DFT results

Task: estimate the ωB97X-D3(BJ) result for Hf(CH3O)4 + GeH4 → HfH(CH3O)3 + GeH3OCH3 (gas-phase ligand exchange).
Answer: bond length r(Hf–O) (reactant 1, reacting bond) 1.93 angstrom, Mayer bond order in reactant 1 of the Hf–O bond involved in the reaction 0.98, net charge on the Hf atom in reactant 1 by Hirshfeld partitioning 0.88 e, length of the germanium–hydrogen bond that reacts in the second reactant 1.53 angstrom, Mayer bond order in reactant 2 of the Ge–H bond involved in the reaction 0.96 and Hirshfeld atomic charge q(Ge) in the second reactant 0.24 e